Calculated properties

Crystal, Symmetry, Case, Theory, Result
monoclinic LaY2Ni4Zn2, C2/m, -, r²SCAN, density of states within about 0.2 eV of the Fermi energy 0.659 states/eV per atom
rhombohedral CrAs2Se6, R3, +2.4% biaxial (0001) strain at constant perpendicular cell length, rev-vdW-DF2, density of states within about 0.2 eV of the Fermi energy 0.454 states/eV per atom; spin polarisation in the vicinity of the Fermi level 89.47 %; highest spin moment of any atom 2.392 Bohr magnetons; strain energy 4.393 meV per atom; average in-plane stress (tensile positive) 1.184 GPa
rhombohedral Sc8TiP6, R-3, at 1.5 GPa, PBEsol, density of states within about 0.4 eV of the Fermi energy 0.482 states/eV per atom; VRH shear modulus G 44.85 GPa; VRH Young's modulus 113.1 GPa; elastic constant C11 150.7 GPa; elastic constant C12 61.51 GPa; elastic constant C13 60.82 GPa
monoclinic CsNaZn3O4, Cm, -, LDA, computed energy gap 1.45 eV